orthorhombic In7GaSb8 (Pmm2) | HSE06 | theoretical widest gap in the density of states around E_F: 0.204 eV | theoretical energy gap between occupied and unoccupied states: 0.204 eV
(010) monoclinic B4NP2As surface (Cm), slab thickness = 4.6 Å | TM (remark: doubtful: it includes the strain energy of another functional's geometry) | specific surface energy: 1.18 J/m2
Ga2PBi (I-42d), (110) surface, 8.3 Å film | PBEsol | specific surface energy: 0.56 J/m2
(11-20) trigonal Pb2CdSeTe2 surface (P3m1), slab thickness = 6.6 Å | MS1 | E_vac − E_CBM: 4.15 eV
orthorhombic TiTaSi4 (F222), v_Ti^0 defect, supercell size: 36 atoms, reference: pure elements | PET-OMat-S (machine-learned potential) | formation enthalpy: 3.89 eV
Ba5Hf4S13 (I4/mmm), Ca substituting for Ba (site 2 of 3), 1 in 10 | PBEsol | substitution energy: 1.44 eV
rhombohedral CaBi2SnO6 (R3), He_i^0 defect, periodic cell with 40 atoms | r2SCAN50 | theoretical widest gap in the density of states around E_F: 7.120 eV | theoretical energy gap between occupied and unoccupied states: 7.120 eV
(10-10) hexagonal MgCu2 surface (P6_3/mmc), slab thickness = 4.3 Å | PBEsol (remark: doubtful) | density of states within about 0.2 eV of the Fermi energy: 0.391 states/eV per atom
Au3Ag2In (Pmmn) | PBEsol | lowest q = 0 optical phonon frequency ν_opt (minus sign if imaginary): 42.50 1/cm
orthorhombic BiInSe3 (Pnma) | BLYP (remark: doubtful: it includes the strain energy of another functional's geometry) | ΔH_f: -0.40 eV atom⁻¹
CoTeMoO6, v_Co^0 defect in a sheet, periodic cell with 36 atoms | PBEsol (remark: not the ground state) | total magnetization of the cell: 11 Bohr magnetons | largest single-site spin moment (m_max): 2.774 Bohr magnetons
(010) monoclinic Y2ScGaN4 surface (C2/m), slab thickness = 8.1 Å | r²SCAN | E_vac − E_CBM: 2.37 eV
monoclinic Ga5Al3As6Sb2 (Pm), Sn_Sb defect (next to 1 Al and 3 Ga), 1/4 substitution | HSE06 (remark: doubtful) | substitution energy: 1.17 eV
tetragonal YAuBi2 (P4/nmm) | HSE06 (remark: doubtful: it includes the strain energy of another functional's geometry) | ΔH_f: -0.60 eV atom⁻¹
Sc4HfRu (P4/mmm), (110) surface, 9.0 Å film | r²SCAN | E_vac − E_F: 3.43 eV
Y3NiAl3Ge2 (P-62m), (10-10) surface, 17.9 Å film | HSE12s (remark: doubtful: it includes the strain energy of another functional's geometry) | specific surface energy: 1.16 J/m2
(100) tetragonal TiRhPtZn surface (I-4m2), slab thickness = 8.0 Å | r2SCAN+SOC | specific surface energy: 2.33 J/m2
tetragonal La2Zn4Al3Si (P-4m2), Si_Zn^0 defect (site 2 of 3), supercell size: 40 atoms, reference: pure elements | PBEsol | formation enthalpy: -0.02 eV
(100) orthorhombic Ir3Co surface (Imm2), slab thickness = 4.0 Å | vdW-DF-C09 (remark: doubtful: it includes the strain energy of another functional's geometry) | specific surface energy: 3.93 J/m2
(010) monoclinic GeSi2 surface (P2_1/m), 7.8 Å slab, dangling bonds saturated with H | PBEsol | E_vac − E_CBM: 3.49 eV
monoclinic Na2IrO4 (C2/m) | r²SCAN | net spin moment: 0.14 Bohr magnetons per atom
monoclinic In4Ga11GeP4Sb12 (Cm) | r2SCAN+SOC | density of states within about 0.4 eV of the Fermi energy: 0.108 states/eV per atom
orthorhombic Li2SO4 (lithium sulphate) (Cmcm), Li_S^0 defect, supercell size: 42 atoms, reference: pure elements | mBEEF (remark: doubtful: it includes the strain energy of another functional's geometry) | formation enthalpy: 10.15 eV
tetragonal Y2Pt2Bi (P4/mbm), Lu_Y defect, 1/12 substitution | HSE06 (remark: doubtful) | density of states within about 0.4 eV of the Fermi energy: 0.316 states/eV per atom
trigonal Mg2ScPd2 (P-3m1), Zn_Mg defect, 1/12 substitution | TM | density of states within about 0.4 eV of the Fermi energy: 0.553 states/eV per atom
tetragonal LaY2In3 (P4/mmm) | HSE06 | theoretical E_g: 0.00 eV
hexagonal TaMoN2 (P-6m2) | PBEsol | density of states within about 0.2 eV of the Fermi energy: 0.367 states/eV per atom | G_VRH: 239.1 GPa | VRH-averaged elastic modulus E: 588.6 GPa | second-order elastic constant C11: 596.9 GPa | second-order elastic constant C12: 230.0 GPa | second-order elastic constant C13: 205.6 GPa
(100) orthorhombic SrZnGa surface (Imm2), slab thickness = 9.2 Å | optB88-vdW (remark: doubtful: it includes the strain energy of another functional's geometry) | specific surface energy: 0.91 J/m2
orthorhombic AuCu2Zn (Pmm2), Ga_Zn defect, 1/8 substitution | PBEsol | substitution energy: 0.02 eV
(100) tetragonal BaAuIn3 surface (I4mm), slab thickness = 4.7 Å | PBEsol | specific surface energy: 0.74 J/m2
tetragonal Ga5As4Sb (I-4) | EV93 | theoretical widest gap in the density of states around E_F: 0.833 eV | theoretical energy gap between occupied and unoccupied states: 0.833 eV
FeIr7 (I4/mmm), Ru substituting for Fe, 1 in 4 | PBEsol (remark: doubtful) | total magnetization of the cell: 2.58 Bohr magnetons